DFT results

Calculations on In₃Ga₂AlAsN₅ (P3m1, #156) (P = 8 GPa) with optB88-vdW yield a calculated band gap of 0.00 eV.